Formula & Symmetry & Case & Method & Remark & Result \\
\hline
PdAu2Zn6 & C2/m & - & mBEEF & - & electronic DOS in a window of about ±0.2 eV centered on the Fermi energy 0.195 states/eV per atom \\
ScAgAs$_2$ & P4/nmm & (1 0 0) surface, thickness t = 9.6 Å & HSEsol & - & electronic DOS in a window of about ±0.2 eV centered on the Fermi energy 0.197 states/eV per atom \\
Sc$_6$IrAs$_2$ & P$\bar{6}$2m & (10$\bar{1}$0) surface, thickness t = 6.3 Å & r2SCAN & - & electronic DOS in a window of about ±0.2 eV centered on the Fermi energy 0.924 states/eV per atom \\
Ti$_5$AlSn$_2$ & I4/mcm & (1 0 1) surface, thickness t = 11.5 Å & LDA & - & electronic DOS in a window of about ±0.2 eV centered on the Fermi energy 1.303 states/eV per atom \\
PdPb$_2$ & - & film, in (100) orientation,, thickness ≈ 14 Å & PBEsol & doubtful & electronic DOS in a window of about ±0.2 eV centered on the Fermi energy 0.559 states/eV per atom \\
Co$_7$Pt$_6$ & R$\bar{3}$m & (10$\bar{1}$1) surface, thickness t = 8.1 Å & PBEsol & - & electronic DOS in a window of about ±0.2 eV centered on the Fermi energy 1.131 states/eV per atom; degree of spin polarisation around E$_F$ -73.85 %; highest spin moment of any atom 2.016 Bohr magnetons \\
Ba$_3$Sr$_4$ & I4/mmm & (1 0 1) surface, thickness t = 4.7 Å & PBEsol & doubtful & electronic DOS in a window of about ±0.2 eV centered on the Fermi energy 1.784 states/eV per atom \\
ZrSnSe$_4$ & Pmn2$_1$ & two-dimensional (2D) nanosheet, 3-layer & r2SCAN & - & electronic DOS in a window of about ±0.2 eV centered on the Fermi energy 0.186 states/eV per atom \\
TiTa$_2$NbC$_4$ & P4mm & (1 1 0) surface, thickness t = 4.4 Å & r2SCAN & - & electronic DOS in a window of about ±0.2 eV centered on the Fermi energy 0.323 states/eV per atom \\
Pd$_5$Zn$_4$Al & P4/mmm & - & HSE06 & - & electronic DOS in a window of about ±0.2 eV centered on the Fermi energy 0.318 states/eV per atom \\
Sc$_2$RhZn & P4/mmm & (1 1 0) surface, thickness t = 6.8 Å & r2SCAN & - & electronic DOS in a window of about ±0.2 eV centered on the Fermi energy 0.874 states/eV per atom \\
SrRuIrSi$_2$ & I$\bar{4}$m2 & - & MVS & - & electronic DOS in a window of about ±0.2 eV centered on the Fermi energy 0.406 states/eV per atom \\
Mg4Rh2Ag3 & P-3m1 & - & LDA & - & electronic DOS in a window of about ±0.2 eV centered on the Fermi energy 0.317 states/eV per atom \\
ScRh2Si2 & I4/mmm & (100) surface, 7.9 Å film & LDA & - & electronic DOS in a window of about ±0.2 eV centered on the Fermi energy 0.520 states/eV per atom \\
Ta$_3$Mo$_2$Fe & P4/mmm & (1 1 0) surface, thickness t = 6.7 Å & PBEsol & - & electronic DOS in a window of about ±0.2 eV centered on the Fermi energy 1.099 states/eV per atom; degree of spin polarisation around E$_F$ -0.07 % \\
Sc$_2$Cu$_2$Zn$_3$ & C2/m & (1 0 0) surface, thickness t = 8.3 Å & HSE06 & - & electronic DOS in a window of about ±0.2 eV centered on the Fermi energy 0.492 states/eV per atom \\
HfPd2Au6 & C2/m & (001) surface, 12.3 Å film & TM & - & electronic DOS in a window of about ±0.2 eV centered on the Fermi energy 0.377 states/eV per atom \\
ScZrZn$_2$ & P4/mmm & (1 1 0) surface, thickness t = 11.5 Å & PBEsol & - & electronic DOS in a window of about ±0.2 eV centered on the Fermi energy 0.857 states/eV per atom \\
Fe$_2$Pt$_2$Ni$_5$ & C2/m & (0 0 1) surface, thickness t = 6.2 Å & PBEsol & - & electronic DOS in a window of about ±0.2 eV centered on the Fermi energy 1.060 states/eV per atom; degree of spin polarisation around E$_F$ -66.86 %; highest spin moment of any atom 2.932 Bohr magnetons \\
Nb4Ru5Zn & P4/mmm & - & vdW-DF2 & - & electronic DOS in a window of about ±0.2 eV centered on the Fermi energy 1.055 states/eV per atom \\
Ta$_3$V$_3$Rh$_2$ & R32 & (10$\bar{1}$0) surface, thickness t = 10.0 Å & r2SCAN & - & electronic DOS in a window of about ±0.2 eV centered on the Fermi energy 1.067 states/eV per atom \\
Ir2ZnAl & - & (110) film, about 13 Å thick, with Cu for the outermost Ir & HSE06 & doubtful & electronic DOS in a window of about ±0.2 eV centered on the Fermi energy 0.259 states/eV per atom \\
CoPt$_2$Pd & R$\bar{3}$m & (11$\bar{2}$0) surface, thickness t = 5.4 Å & PBEsol & - & electronic DOS in a window of about ±0.2 eV centered on the Fermi energy 1.392 states/eV per atom; degree of spin polarisation around E$_F$ -21.51 %; highest spin moment of any atom 2.142 Bohr magnetons \\
Pd$_2$Au$_2$Bi & P4/mbm & (1 0 0) surface, thickness t = 10.8 Å & HSE06 & - & electronic DOS in a window of about ±0.2 eV centered on the Fermi energy 0.373 states/eV per atom \\